DFT results

- orthorhombic GaTi (space group Pnma, #62): r²SCAN atomic volume 15.7 A^3/atom